Computed values

Calculations on the reaction Ti(N(CH3)2)Cp(NH)* → Ti(N(CH3)2)(Cp)* + NH* on N/Ti-terminated TiN(100) with optB88-vdW//rev-vdW-DF2 (remark: this method puts whole depositions too far uphill) yield a ΔE_rxn (species adsorbed separately) of 1.93 eV.
Calculations on decomposition of adsorbed CH3NH to adsorbed CH3 and adsorbed NH on the Mo(111) surface with r²SCAN+rVV10//rev-vdW-DF2 (remark: not checked against measurements) yield a ΔE_rxn (species adsorbed separately) of -0.66 eV.
Calculations on the reaction Si-O + HCl → Si-Cl + H-O of one molecule with one Si-O bond in glassy SiO2 (for one 1.63 Å Si–O bond selected for low product energy, attacked Si coordinated by 4 O, leaving O by 2 Si, Si–O–Si angle 143°) with r²SCAN on r²SCAN+rVV10 geometries (remark: the same calculation in r2SCAN+rVV10 missed its lab check on reaction energies; a learned potential made the glass) yield a net reaction energy E_rxn (reference: molecule in vacuum and empty glass matrix, negative values favorable) of -0.15 eV.
With rev-vdW-DF2//r²SCAN+rVV10, we obtain for the reaction H* + H* → H2(g) (recombinative desorption) at an adatom and the nearest rest atom (Si-H and Ge-H) on Si(111)-2×2 adatom surface, otherwise clean (A = 1.54 nm² per surface cell) (remark: not checked against measurements) a reaction energy ΔEr to the isolated products of 0.94 eV, a ΔE_rxn (adsorbed products, before desorption) of 0.87 eV and a desorption energy of the gaseous product of 0.08 eV.
Calculations on decomposition of adsorbed CHNH2 to adsorbed NH2 and adsorbed CH on the Ru(0001) surface with r²SCAN+rVV10//rev-vdW-DF2 (remark: not checked against measurements) yield a ΔE_rxn (species adsorbed separately) of -0.88 eV.
With RPBE//rev-vdW-DF2, we obtain for the reaction ScBr3* + H* → ScBr2* + HBr* on the Al/Sc-terminated Al3Sc(111) surface (remark: this method puts whole depositions too far uphill) a ΔE_rxn (species adsorbed separately) of 2.36 eV.
Calculations on the elementary step Ti(N(CH3)2)2Cl2* + AlH(CH3)2* → Ti(N(CH3)2)2Cl* + AlH(CH3)2Cl* over the Al-terminated (110) surface of Al3Ti with rev-vdW-DF2 (remark: this method puts whole depositions too far uphill) yield a ΔE_rxn (species adsorbed separately) of 0.04 eV.
With rev-vdW-DF2, we obtain for the surface reaction CHCCHCC_ads → CCCHCC_ads + H_ads on NiAl(110), Al/Ni termination (remark: not checked against measurements) a ΔE_rxn (species adsorbed separately) of 0.24 eV.
With r²SCAN+rVV10//rev-vdW-DF2, we obtain for the reaction Cu(Me-amd)* + H* → Cu* + HMe-amd* on Cu(111) (HMe-amd: N,N'-dimethylacetamidine, Me-amd: N,N'-dimethylacetamidinate) (remark: this method puts whole depositions too far uphill) a ΔE_rxn (species adsorbed separately) of 0.33 eV.
Calculations on cyclo[C(CHC)CCHCHCH]* → cyclo[C(CHC)CCCHCH]* + H* on Rh(211) with rev-vdW-DF2 (remark: not checked against measurements) yield a ΔE_rxn (species adsorbed separately) of 0.11 eV.
With ωB97M-V//r²SCAN+rVV10, we obtain for the reaction OH* + EtSH → SEt* + H2O (surface group's replacement) on bixbyite Y2O3(111) ALD starting surface with 3.1 bridging hydroxyls (OH) per nm² (A = 1.94 nm² per surface cell) (remark: not checked against measurements; the product isn't quite the equation's) an overall reaction energy, from separated reactants to separated products of -0.25 eV, a product-complex energy relative to the separated reactants (products adsorbed, not yet desorbed) of -0.75 eV and a desorption energy of the gaseous product of 0.50 eV.
Calculations on the etch step (*Si)GeBr3 → *SiBr + GeBr2(g) (GeBr2 leaving) on Si(111) covered by 1 ML H (one per top Si atom) (surface area of 1.15 nm² per cell) with r²SCAN+rVV10 (remark: this method missed its lab check on desorption) yield an overall reaction energy to the desorbed products of 0.78 eV and a product desorption energy of 0.37 eV.
Calculations on the reaction Mo((CH3)3CN)(N(CH3)2)* → Mo(N(CH3)2)* + (CH3)3CN* on Si-terminated tetragonal MoSi2(112) with RPBE//rev-vdW-DF2 (remark: this method puts whole depositions too far uphill) yield a ΔE_rxn (species adsorbed separately) of 0.27 eV.
Calculations on CCHCHCHCC* dissociation to CHCHCHC* + C2* on RuAl(100)-Al with rev-vdW-DF2 (remark: not checked against measurements) yield a ΔE_rxn (species adsorbed separately) of 0.65 eV.
With r²SCAN+rVV10//rev-vdW-DF2, we obtain for CH3C(CH)OH(ads) → CH2C(CH)OH(ads) + H(ads) on the Pt(111) surface (remark: not checked against measurements) a ΔE_rxn (species adsorbed separately) of -0.13 eV.
With optB88-vdW//rev-vdW-DF2, we obtain for the elementary step Co(CH3N(CH2)CH2CH2N(CH3)CH3)* ⟶ Co* + CH3N(CH2)CH2CH2N(CH3)CH3* on Al/Co-terminated CoAl(110) (remark: this method puts whole depositions too far uphill; the program warned about an electronic state) a ΔE_rxn (species adsorbed separately) of 0.48 eV.
With optB88-vdW//r²SCAN+rVV10, we obtain for the reaction AlMe2(OiPr) → C5H12AlO* + H* (by C-H scission; AlMe2(OiPr) = isopropoxodimethylaluminium) on bare cobalt(0001) (A = 0.84 nm² per cell) (remark: not checked against measurements) a reaction energy before product desorption, relative to the separated reactants, with the surface annealed of -2.18 eV.
Calculations on the reaction O-H* + Hf(NMe2)4 → O-Hf(NMe2)3* + HNMe2 (Hf(NMe2)4 = tetrakis(dimethylamido)hafnium) at a full inhibitor layer of butanethiol (bound by BuSH + OH* → C4H9S* + H2O; 4.1 per nm²), less one molecule per cell, on a-MoO3 surface (4.1 OH nm⁻²) representing the native oxide of molybdenum (A = 1.46 nm² per cell) with HSE06-D3(BJ)//r²SCAN+rVV10 (remark: not checked against measurements; one patch of a glass that a learned potential made) yield an adsorbed-product state energy with respect to the isolated reactants of -2.13 eV and an energy of the separated products relative to the separated reactants of -1.17 eV.
With optB88-vdW//rev-vdW-DF2, we obtain for SiClF2(ads) → SiF2(ads) + Cl(ads) on Si-terminated Mo3Si(110) (remark: not checked against measurements) a ΔE_rxn (species adsorbed separately) of 0.38 eV.
With RPBE//rev-vdW-DF2, we obtain for the dissociation step *COOH → *CO + *OH on the (110) facet of IrAl terminated by both Al and Ir (remark: not checked against measurements) a ΔE_rxn (species adsorbed separately) of -0.81 eV.
With HSE06-D3(BJ)//r²SCAN+rVV10, we obtain for the reaction N-H* + MoO2Cl2 → N-MoO2Cl* + HCl at a full inhibitor layer of CF3C2H4SH (bound by CF3C2H4SH + NH2* → C3H4SF3* + NH3; 3.4 per nm²) on amorphous Si3N4 with 4.3 NH2 and 4.3 NH per 100 Å² of surface (A = 1.16 nm² per cell) (remark: not checked against measurements; its edge-sharing tetrahedra may be unusually reactive; one patch of a glass that a learned potential made; the separated products may be too high; the slab has a lower form) an energy of the separated products relative to the separated reactants of 0.75 eV.
Calculations on N loss from adsorbed MoNI to give MoI* and N* on β-Mo2N(001) with Mo/N termination with RPBE//rev-vdW-DF2 (remark: this method puts whole depositions too far uphill) yield a ΔE_rxn (species adsorbed separately) of 0.82 eV.
With r²SCAN+rVV10, we obtain for the reaction B-O + HF → B-F + H-O of one molecule with one B-O bond in borophosphosilicate glass with three B and two P to 14 Si (modelled as Si28B6P4O75) (at one 1.35 Å bond picked for a low transition state, with the attacked B bonded to 3 O, and the leaving O to 1 B and 1 Si at an angle of 155° to the bond) (remark: this method missed its lab check on reaction energies; the glass is a bond-switching model; other bonds change too; the molecule splits at another bond first) a net reaction energy E_rxn (reference: molecule in vacuum and empty glass matrix, negative values favorable) of -0.87 eV.
Calculations on the reaction HfCp(NMe2)3 → C11H22HfN3* + H* (by C-H scission; HfCp(NMe2)3 = (cyclopentadienyl)tris(dimethylamido)hafnium) at a full inhibitor layer of butanethiol (bound by BuSH → C4H9* + S* + ½ H2; 2.7 per nm²), less one molecule per cell, on bare tungsten(110) (A = 1.48 nm² per cell) with r²SCAN+rVV10 (remark: not checked against measurements) yield an adsorbed-product state energy with respect to the isolated reactants of -1.98 eV.